When Y2MnCuSi4 (Amm2) (on the lattice of La2MnCuSi4) is calculated with PBEsol+SOC, the density of states within about 0.2 eV of the Fermi level is 0.673 states/eV per atom, the largest spin moment on one atom is 1.594 μB and the largest orbital moment on one atom, in size is 0.043 μB.